At the LAK + Boltzmann transport level, Al-terminated θ-CuAl2(100) with a flat, clean surface (cut with its top layer 1.09 Å above the next (Al) layer, 115 Å² surface cell) (remark: the same calculation in r2SCAN missed its lab check on pure metals; the bare face reconstructs in this cell) shows a non-specularity 1 − p of electron scattering (0 if specular) of 0.481, a ⟨Δρ·d⟩ per surface, average over current directions, thick film of 7.16 μΩ cm nm, a (ρ − ρ_bulk)·d per surface of a thick film, current parallel to [001] of 5.88 μΩ cm nm, a (ρ − ρ_bulk)·d per surface of a thick film, current parallel to [010] of 8.44 μΩ cm nm, a 1 - p, unrelaxed (0 for a specular surface) of 0.370 and a (ρ_film − ρ0)·t/2 for a thick film with two identical, totally diffuse surfaces of 14.87 μΩ cm nm. According to RPBE//r2SCAN+rVV10, dicarbonyl(cyclopentadienyl)(ethyl)ruthenium adsorbed on bare C54 TiSi2(001) surface (1.57 nm² cell) (remark: not checked against measurements; includes a rearrangement of the surface; the adsorbed molecule has a nearly broken bond; the slab has a lower form) has an adsorption energy for molecular (undissociated) adsorption, negative if favorable of 0.10 eV. At the DFT-HSE06 level, interstitial H in amorphous InGaZnO4 of low density (4.75 g/cm³) (mean over 3 sites with 1 In + 1 Zn around the site) (remark: a learned potential made the glass; not checked against measurements; in r2SCAN it would probably ionise first at some sites) shows a smallest activation energy for an elementary H jump between metal cations, charge state -1 of 0.56 eV. At the HSE06-D3(BJ)//r2SCAN+rVV10 level, the reaction Hf(HCOO)* + HCOOH(g) → Hf(HCOO)2* + H* (on O) at a top Hf atom (originally bonded to 6 O) on unmodified (-111) face of monoclinic-phase HfO2 (1.31 nm² cell) (remark: not checked against measurements; a state may be metastable) shows an energy of reaction for ligand uptake of -1.84 eV. According to RPBE ΔSCF on r2SCAN+rVV10 geometries, an F atom (bonded to Ir of the surface; one of 2 alike) of reacted F2 (split into 2 × F (on Ir)) on bare Ir(111) surface (coverage 0.98 per nm²) (remark: not checked against measurements; other products may be lower) has a ΔBE(F 1s) relative to F-bonded F in F2 gas, after adding the adsorbate-free surface work function Φ of -9.45 eV. At the PBEsol on HSE06 geometries level, an O vacancy (charge +2; 0.8 Å into the amorphous Al2O3 from the interface at the Ga face (0001) of Al0.25Ga0.75N; nearest its centre are Al at 2.1 Å, O at 2.2 Å and Al at 2.2 Å) in a stack of Al2O3 on Al0.25Ga0.75N(0001) (remark: atoms' shifts narrowly missed their lab check; one small model of the interface; the glass has partly ordered) shows an initial-state contribution to the defect-induced N 1s binding-energy shift of an atom 2.5 Å from the defect's center of 1.43 eV, an initial-state contribution to the defect-induced O 1s binding-energy shift of an atom 2.6 Å from the defect's center of 1.05 eV, an initial-state contribution to the defect-induced O 1s binding-energy shift of an atom 2.9 Å from the defect's center of 0.78 eV, an initial-state contribution to the defect-induced Al 2p binding-energy shift of an atom 3.0 Å from the defect's center of 0.85 eV, a defect-induced chemical shift of the oxygen 1s binding energy (initial state, one atom, lower-valued of 2 environments at 3.1 Å from the defect centre) of 0.67 eV and a defect-induced O 1s core-level binding energy shift (initial-state approximation, single atom at 3.1 Å from the defect centre, higher-valued of 2 groups there) of 0.85 eV. According to HSE06-D3(BJ)//r2SCAN+rVV10, the reaction N-H* + PCl3 → N-PCl2* + HCl on NH2/NH-terminated amorphous Si3N4 (4.3 NH2/nm², 4.3 NH/nm²) (1.16 nm² cell) (remark: not checked against measurements; its edge-sharing tetrahedra may be unusually reactive; one patch of a glass that a learned potential made; the adsorbed by-product has given its proton to another atom; the slab has a lower form) has a reaction energy before product desorption, relative to the separated reactants of -2.25 eV and an energy cost of desorbing the volatile by-product of 1.38 eV. According to transition-state theory with Eckart tunneling on r2SCAN-D4//ωB97X-D3(BJ), the gas-phase reaction Ru(cyclo[CHCHCHCHN])(EtCp) + Si(NH2)4 → Ru(NHSi(NH2)3)(EtCp) + cyclo[CHCHCHCHNH] (second reactant: a molecular model of an amino group; surface modeled: silicon nitride) (remark: not checked against measurements; another of the model's groups binds in the highest saddle, which may lie too low) has a log10 of the high-pressure-limit rate constant (cm³ molecule⁻¹ s⁻¹) at 100 °C of -27.5, a log10 of the high-pressure-limit rate constant (cm³ molecule⁻¹ s⁻¹) at 200 °C of -25.0, a log10 of the high-pressure-limit rate constant (cm³ molecule⁻¹ s⁻¹) at 300 °C of -23.3 and a log10 of the high-pressure-limit rate constant (cm³ molecule⁻¹ s⁻¹) at 400 °C of -22.1. At the DFT-r2SCAN level, the Σ99 (557)[1-10] symmetric tilt grain boundary in rock-salt MgO (remark: not checked against measurements) shows an EGB of 2.384 J/m^2 and a GB excess volume per unit area of 0.44 angstrom. According to r2SCAN+rVV10, a zero-bias junction of FE ZrO2(001) (Pca2_1) with Ta-terminated TaC(111) on both sides (8 cation planes thick, rock-salt TaC strained to fit the film, abrupt single-domain model, polarization counted from cubic fluorite) (remark: the same calculation in HSE06 missed its lab check) has an electron injection barrier at the electrode from which the polarization points away of 0.94 eV, an electron SBH at the interface on the head side of the polarization vector of 1.51 eV, a hole Schottky barrier height with polarization pointing away from the interface of 3.49 eV and a hole Schottky barrier height with polarization pointing toward the interface of 2.92 eV. At the r2SCAN+rVV10 level, the reaction GaCl3(g) → GaCl2* + Cl* (dissociative adsorption; GaCl2 goes to the Ga atom and Cl to the As atom) at a threefold atom at the trench's edge and the dimer atom that it bears (bare Ga and bare As) on clean GaAs(001)-β2(2×4) (2.55 nm² cell) shows a d(Ga–Ga) at the TS (bond formed) of 2.98 angstrom, a d(Cl–As) at the TS (bond formed) of 2.34 angstrom, a d(Ga–Cl) at the TS (bond cleaved) of 2.75 angstrom and a lower limit of the transition-state imaginary frequency of 84 1/cm. According to ωB97M-V/SMD//B3LYP-D4, the second transition state in the aqueous cleavage of the Si-F bond of SiH(SiH3)2-F (a cluster model of silicon after a halogen's etch) by water (3 further explicit waters, in pure water, associative path; at this point: Si-F breaks and 2 H transfers) has a Si(central)–F(leaving) Wiberg index of 0.25, an IAO charge on the central Si atom of 0.71 e and an IAO atomic charge on the departing F atom of -0.67 e. At the ωB97M(2)//PBE0-D3(BJ) level, the gas-phase reaction TiBr(OMe)3 → Ti(OMe)3 + Br shows a bond dissociation enthalpy (BDE) at 298 K of 359.5 kJ mol⁻¹. According to HSE06-D3(BJ)//r2SCAN+rVV10, the etch step (*O)2SiF2 + HF(g) → (*O)SiF3 + *OH (HF breaking the Si-O back bond, with a neighbouring group of the surface as the proton's relay; once the site has reacted with 1 HF) on amorphous SiO2 surface with 4.1 OH nm⁻² (at a site where one Si atom starts bonded to F at 1.57, F at 1.57, O at 1.61, O at 1.61 Å, 1.45 nm² cell) (remark: not checked against measurements; one patch of a glass that a learned potential made; one site of one small amorphous model; the surface is metastable, as it has a lower form) has an adsorption energy of the unreacted molecule (negative = exothermic) of -0.74 eV and a ΔE from the separated reactants to the product of -0.50 eV. According to ωB97M-V//ωB97X-D3(BJ), the gas-phase dissociative electron attachment e⁻ + FeCp(SiH3)(CO)2 → Fe(SiH3)(CO)2 + Cp⁻ (remark: not checked against measurements; the double hybrid and the other functionals disagree; a ground state's spin is unsure) has a thermochemical reaction threshold ΔE(0 K) of 2.40 eV. At the r2SCAN+rVV10 level, one Cu atom on free-standing pristine monolayer 1H-WS2 (at the transition state for passing through) shows a deformation energy of the sheet of 4.11 eV. At the PBE0-D3(BJ) level, the gas-phase reaction MnCp2 + H2O → MnCp(OH) + CpH (remark: not checked against measurements; the saddle lies below the separated products; a ground state's spin is unsure; the barrier from the reactants' complex may be much higher) shows a single-step enthalpy barrier at 298 K from separated reactants of 23.2 kJ mol⁻¹ and a single-step activation entropy from isolated reactants at T = 298 K, p = 1 bar of -157 J/(mol K). At the r2SCAN+rVV10 level, t-phase ZrO2 (space group P42/nmc) (clamped to the polar phase's (011) plane at -1% biaxial strain, in its own lowest orientation) shows an average effective coordination number of Zr of 6.6, an average bond length of Zr of 2.152 angstrom, an average effective coordination number of O of 3.3 and an average bond length of O of 2.152 angstrom. At the LAK on r2SCAN geometries level, an O atom (bonded to 4 In; 2.64 Å from the defect) at interstitial H (charge -1; as H on metal; nearest metals In at 1.9 Å, In at 2.0 Å, In at 3.2 Å, In at 3.4 Å and In at 3.5 Å) in amorphous In-Ga oxide (In:Ga = 3:1) (remark: such values missed their lab check; a learned potential made the glass; usually not the lowest form at this charge) shows a ¹⁷O quadrupolar coupling constant C_Q of 2.18 MHz. At the LAK on r2SCAN geometries level, the O atom (of those within 4 Å) whose 1s level changes most at an O vacancy holding one H (charge +1) in amorphous multicomponent oxide with In, Ga and Zn cations in a mole ratio of 1:3:6 (remark: such values missed their lab check; a learned potential made the glass; some sites include a lasting rearrangement of the glass) shows a mean abs(C_Q) of ¹⁷O over 12 sites of 3.74 MHz, a smallest absolute ¹⁷O NQCC (C_Q) of 12 oxygen sites of 1.73 MHz, a max abs(C_Q) of ¹⁷O over 12 sites of 5.43 MHz and a ¹⁷O C_Q magnitude std. dev. (1σ, 12 sites) of 1.21 MHz. According to r2SCAN+rVV10, a freestanding HfO2 membrane with (011) faces and 12 cation layers, derived from the polar oIII polymorph (Pca2_1) (polar axis c, bare) (remark: not checked against measurements; it may have no barrier to the lower form; only metastable) has a mean bond distance from O to its 2 nearest-neighbor cations at the surface the polarization points away from of 2.00 angstrom, a mean atoms-in-molecules (AIM) charge per O atom bonded to 2 cations at the negative (P−) polar face of -1.25 e, a mean bond distance from O to its 3 nearest-neighbor cations at the surface the polarization points away from of 2.10 angstrom and a mean atoms-in-molecules (AIM) charge per O atom bonded to 3 cations at the negative (P−) polar face of -1.31 e. According to DFT-HSE06, orthorhombic Hf3AlN (Cmcm) (r2SCAN structure, axes a < c < b) has a ballistic conductance per unit area across the (111) plane of 0.668 ×10¹⁵ S/m². According to DFT-HSE06, Cu replacing Cd in cubic CdS (F-43m) (remark: this method missed its lab check on levels) has a zero-phonon energy for electron capture at a centre of charge 0 of 1.10 eV, a Franck–Condon shift for electron capture at charge 0 of 0.28 eV, an average phonon energy ⟨ħω⟩ for electron trapping at a defect of charge 0 of 27 meV, a lower bound on the Huang–Rhys factor S for electron capture in charge state 0 of 10.2, a classical nonradiative multiphonon (NMP) barrier for electron capture in charge state 0 of 0.61 eV and a peak emission energy Eem for electron capture at charge 0 (if radiative) of 0.82 eV. At the DFT (LDA) level, polar o-HfO2 with 3.12% of the cations replaced by Mg and 1.56% of the O sites left vacant as compensation ((111) film at -1% biaxial strain, one quasi-random Hf31MgO63 cell, single domain, axis 1 the long one and 3 along the polarization as counted from fluorite) (remark: not checked against measurements) shows a C11 of 432 GPa, a C22 of 412 GPa, a C33 of 401 GPa, a C23 of 143 GPa, a C13 of 142 GPa and a C12 of 178 GPa. According to harmonic transition-state theory on rev-vdW-DF2, CH3OH* → CH2OH* + H* on EtCp-precovered Ru(0001) (1.3 EtCp/nm²) (1.59 nm² cell) (remark: this method missed its lab check on clean surfaces' barriers) has a log₁₀ of the forward rate constant kf (s⁻¹) at 200 °C of 5.5, a log₁₀ of the forward rate constant kf (s⁻¹) at 300 °C of 6.6, a log₁₀ of the forward rate constant kf (s⁻¹) at 400 °C of 7.4 and a log10 of the site-normalized backward rate constant in s⁻¹ at unit coverages, 300 °C of 4.6. According to rev-vdW-DF2//PBE0-D3(BJ), the gas-phase reaction Ru(Me-amd)2(CO)2 → RuH(Me-amd)(CO)2 + CH3NC(CH3)NCH2 (Me-amd: N,N'-dimethylacetamidinate) (remark: the same calculation in ωB97M-V missed its lab check on main-group barriers; the saddle lies below the separated products; a bond opens before this saddle, over an unknown barrier) has a single-step activation enthalpy at 298 K of 113.4 kJ mol⁻¹. At the ωB97M-V//ωB97X-D3(BJ) level, gaseous V(NMe2)4 (name: tetrakis(dimethylamido)vanadium) shows a V(3d) character of the attached electron's orbital at the anion's equilibrium geometry of 65 %, a N(2p) character of the attached electron's orbital at the anion's equilibrium geometry of 26 %, a H(1s) character of the attached electron's orbital at the anion's equilibrium geometry of 5 % and an excess-electron orbital RMS radius (optimised anion) of 1.7 angstrom. At the HSE06 on r2SCAN+rVV10 geometries level, antipolar Pbca ZrO2 co-doped with 12.5% Ga on the cation sublattice and 6.25% F on the anion sublattice (stress-free, one quasi-random Zr28Ga4O60F4 cell) (remark: not checked against measurements) shows a shift of the highest occupied level from its position in the polar Pca2_1 phase, using anion alignment of 0.01 eV and a lowest unoccupied level relative to that of the polar Pca21 phase, aligned at the anions of -0.20 eV. At the harmonic transition-state theory on RPBE//rev-vdW-DF2 level, the reaction SiC* → C* + Si* on Si-terminated MnP-type RhSi(011) (axes b < a < c) shows a log10 of the site-normalized backward rate constant in s⁻¹ at unit coverages, 300 °C of 9.3. At the r2SCAN on r2SCAN+rVV10 geometries level, reacted MoO2Cl2 (split into Cl2MoO (on Al and Ru) and O (on Al and Ru)) on bare RuAl(110) (coverage 1.00 per nm²) (remark: other products may be lower) shows a work function of the adsorbate-covered surface of 5.18 eV. According to PBE0-D3(BJ)//ωB97X-D3(BJ), the gas-phase dissociative electron attachment e⁻ + PhCN → Ph + CN⁻ (parent molecule: benzonitrile) (remark: not checked against measurements) has a thermochemical reaction threshold ΔE(0 K) of 2.00 eV. At the ωB97M-V/SMD//B3LYP-D4 level, the aqueous cleavage of the Si-O bond of Si(OH)-O at a corner of the prism Si6O9, on the edge between its two triangles, whose other corners bear H (a cluster model of SiO2) by HF with H3O⁺ (3 further explicit waters, etchant at 1 mol/L, its parts already together, a second alternative to the lowest path found, associative path) (remark: this method missed its lab check) shows an activation free energy at 25 °C (largest rise from the reactants or any earlier minimum) of 73.2 kJ mol⁻¹.